Calculated properties

| Compound | Case | Theory | Remark | Internal electric field along the film normal (positive along the polarization) [MV/cm] |
|---|---|---|---|---|
| IrO2/o-Hf0.5Zr0.5O2/IrO2 stack in short circuit ((001)-oriented Pca2_1 film, O-terminated (100) electrodes) | 8 cation planes thick, ordered alloy, rutile IrO2 strained to fit the film, abrupt single-domain model, polarization counted from cubic fluorite, with 1/2 O added and 1/2 H added for each outermost cation at its top interface, polarized away from the top interface | r2SCAN+rVV10 | not checked against measurements | -12.2 |
| ferroelectric o-phase (Pca21) Hf0.5Zr0.5O2 (001) layer between two grounded Mo (110) contacts | 8 cation planes thick, ordered alloy, bcc Mo strained to fit the film, abrupt single-domain model, polarization counted from cubic fluorite, with 1/2 O removed for each outermost cation at its top interface, polarized toward the top interface | LDA on r2SCAN+rVV10 geometries | not checked against measurements | -2.4 |
| RuO2/o-Hf0.5Zr0.5O2/RuO2 stack in short circuit ((001)-oriented Pca2_1 film, O-terminated (100) electrodes) | 8 cation planes thick, ordered alloy, rutile RuO2 strained to fit the film, abrupt single-domain model, polarization counted from cubic fluorite, with 1 O added for each outermost cation at its top interface, polarized away from the top interface | r2SCAN+rVV10 | not checked against measurements; sensitive to spin | -10.4 |
| short-circuited Pt(111)/wurtzite AlN(0001)/Pt(111) capacitor | 8 cation planes thick, fcc Pt strained to fit the film, abrupt single-domain model, with 1/3 N removed for each outermost cation at its top interface, polarized toward the top interface | RPBE on r2SCAN+rVV10 geometries | not checked against measurements; an electrode reconstructed | -10.4 |
| ferroelectric t-BaTiO3(001) (P4mm) between (001)-oriented platinum plates with no voltage across them | TiO2-terminated film, 17 cation planes, fcc Pt electrodes clamped to the film lattice, abrupt monodomain model, top interface with a full layer of Al on the outermost cation sites, polarization pointing into the top interface | PBEsol on r2SCAN+rVV10 geometries | not checked against measurements; carriers spilled into the film in r2SCAN+rVV10, so barriers and fields reflect a pinned band edge, not the interface | -1.5 |
| ferroelectric t-PbZr0.5Ti0.5O3(001) (P4mm) between (001)-oriented iridium plates with no voltage across them | 17 cation planes thick, ending in PbO, ordered alloy, fcc Ir strained to fit the film, abrupt single-domain model | r2SCAN+rVV10 | not checked against measurements | 0.3 |
| polar o-phase (Pca21) Hf0.5Zr0.5O2(001) with RuAl(110) top and bottom contacts shorted together | 8 cation planes thick, ordered alloy, CsCl-type RuAl strained to fit the film, abrupt single-domain model, polarization counted from cubic fluorite, with 1 O added for each outermost cation at its top interface, polarized toward the top interface | r2SCAN+rVV10 | not checked against measurements | -0.5 |
| TiN/o-Hf0.5Zr0.5O2/TiN stack in short circuit ((001)-oriented Pca2_1 film, Ti-terminated (111) electrodes) | abrupt-interface monodomain model, ordered alloy 8 cation planes thick, TiN (rock salt) epitaxially strained to the film, P vs. cubic fluorite, added F coverage of 1/2 per outermost cation at the upper interface, P toward the upper interface | r2SCAN+rVV10 | not checked against measurements; sensitive to spin | -0.8 |
| shorted ZrO2-based FeCAP (Pca21 phase, (111) orientation) with Au(111) electrodes | single-domain slab with 6 cation planes, fcc gold strained to fit it, atomically abrupt interfaces, polarization measured from the cubic fluorite structure | LDA on r2SCAN+rVV10 geometries | not checked against measurements; the electrode is strained by up to 6.8%; an electrode reconstructed | -1.9 |
| ferroelectric t-PbZr0.5Ti0.5O3(001) (P4mm) between (001)-oriented nickel plates with no voltage across them | thickness 17 cation planes, (Zr,Ti)O2 terminal planes, ordered Zr/Ti alloy, electrode fcc Ni matched to the film lattice, ideal abrupt monodomain model | RPBE on r2SCAN+rVV10 geometries | not checked against measurements; carriers spilled into the film in r2SCAN+rVV10, so barriers and fields reflect a pinned band edge, not the interface | -4.4 |